DFT results

formula; symmetry; functional; result
Y4Ru3Pt; P4/mmm, #123; r²SCAN; "plasma frequency 5.26 eV; rms Fermi velocity 6.41 ×10⁵ m/s; resistivity times mean free path 12.4 ×10⁻¹⁶ Ω m²; lowest plasma frequency 5.19 eV; highest plasma frequency 5.30 eV; resistivity times mean free path along best axis 12.1 ×10⁻¹⁶ Ω m²"
Ni3Cu; P4/mmm, #123; r²SCAN; "plasma frequency 4.95 eV; rms Fermi velocity 3.67 ×10⁵ m/s; resistivity times mean free path 8.31 ×10⁻¹⁶ Ω m²; lowest plasma frequency 4.03 eV; highest plasma frequency 5.35 eV; resistivity times mean free path along best axis 7.00 ×10⁻¹⁶ Ω m²"
YNi3CuAl; P2/m, #10; r²SCAN; "plasma frequency 4.65 eV; rms Fermi velocity 4.46 ×10⁵ m/s; resistivity times mean free path 11.0 ×10⁻¹⁶ Ω m²; lowest plasma frequency 4.19 eV; highest plasma frequency 5.25 eV; resistivity times mean free path along best axis 8.31 ×10⁻¹⁶ Ω m²"
Cu3Si; Pmm2, #25; r²SCAN; "plasma frequency 7.42 eV; rms Fermi velocity 9.83 ×10⁵ m/s; resistivity times mean free path 9.02 ×10⁻¹⁶ Ω m²; lowest plasma frequency 7.07 eV; highest plasma frequency 7.60 eV; resistivity times mean free path along best axis 8.53 ×10⁻¹⁶ Ω m²"
CeCuCd; P-62m, #189; r²SCAN; "plasma frequency 3.33 eV; rms Fermi velocity 3.25 ×10⁵ m/s; resistivity times mean free path 16.1 ×10⁻¹⁶ Ω m²; lowest plasma frequency 2.94 eV; highest plasma frequency 3.98 eV; resistivity times mean free path along best axis 10.9 ×10⁻¹⁶ Ω m²"
YHfPt4Si2; Amm2, #38; r²SCAN; "plasma frequency 3.19 eV; rms Fermi velocity 4.87 ×10⁵ m/s; resistivity times mean free path 25.4 ×10⁻¹⁶ Ω m²; lowest plasma frequency 1.99 eV; highest plasma frequency 3.96 eV; resistivity times mean free path along best axis 18.7 ×10⁻¹⁶ Ω m²"
BaPt2BiSb; P21/m, #11; r²SCAN+rVV10; "plasma frequency 3.98 eV; rms Fermi velocity 5.37 ×10⁵ m/s; resistivity times mean free path 17.8 ×10⁻¹⁶ Ω m²; lowest plasma frequency 2.44 eV; highest plasma frequency 4.63 eV; resistivity times mean free path along best axis 13.6 ×10⁻¹⁶ Ω m²"
SrEu2UO6; P21/c, #14; r²SCAN; "plasma frequency 0.27 eV; rms Fermi velocity 0.17 ×10⁵ m/s; resistivity times mean free path 126 ×10⁻¹⁶ Ω m²; lowest plasma frequency 0.18 eV; highest plasma frequency 0.30 eV; resistivity times mean free path along best axis 93.2 ×10⁻¹⁶ Ω m²"
La12Co6Au; Im-3; r²SCAN; "plasma frequency 1.96 eV; rms Fermi velocity 2.11 ×10⁵ m/s; resistivity times mean free path 30.1 ×10⁻¹⁶ Ω m²; spin polarisation of current 5 %"
YAg2Al2; I4/mmm, #139; r²SCAN; "plasma frequency 6.17 eV; rms Fermi velocity 8.07 ×10⁵ m/s; resistivity times mean free path 10.8 ×10⁻¹⁶ Ω m²; lowest plasma frequency 5.45 eV; highest plasma frequency 6.50 eV; resistivity times mean free path along best axis 9.68 ×10⁻¹⁶ Ω m²"
Y2FeIrSi2; P-4m2; r²SCAN; "plasma frequency 2.54 eV; rms Fermi velocity 3.26 ×10⁵ m/s; resistivity times mean free path 26.2 ×10⁻¹⁶ Ω m²; lowest plasma frequency 2.31 eV; highest plasma frequency 2.66 eV; resistivity times mean free path along best axis 23.7 ×10⁻¹⁶ Ω m²"
Mn4CrTe8; C2/m, #12; r²SCAN+rVV10; "plasma frequency 2.75 eV; rms Fermi velocity 4.64 ×10⁵ m/s; resistivity times mean free path 31.9 ×10⁻¹⁶ Ω m²; lowest plasma frequency 2.53 eV; highest plasma frequency 2.96 eV; resistivity times mean free path along best axis 28.2 ×10⁻¹⁶ Ω m²"